{"compound": "NiSi", "space_group": "Pnma, No. 62", "system": "complex of substitutional Pt_Ni with off-centre N_Ni, MnP-type structure, 96-site supercell, pair separation 3.44 Å, lattice-site separation 2.65 Å, no shared host neighbors, N coordinated by 3 Si and 1 Ni", "method": "RPBE on rescaled r2SCAN geometries", "remark": "not checked against measurements; may include binding to the vacancy beside N", "binding energy E_b (positive values indicate an attractive interaction) [eV]": 0.309}